Computed values

crystal, symmetry, functional, site moments (Pt) [μB], site moments (O) [μB]
cubic Ba2O6PtZn, Fm-3m, r2SCAN, 0.57, 0.19